Calculated properties

monoclinic HfO2, Nb substitutional on Hf adjacent to a Sn substitutional on Hf, q = 0, S = 1/2, approximately C1 symmetry
functional: r2SCAN on HSE06 geometries
combined contribution of all hafnium atoms to the net spin magnetisation: 0.04 electrons
combined contribution of all niobium atoms to the net spin magnetisation: 0.72 electrons
combined contribution of all oxygen atoms to the net spin magnetisation: 0.20 electrons
combined contribution of all tin atoms to the net spin magnetisation: 0.03 electrons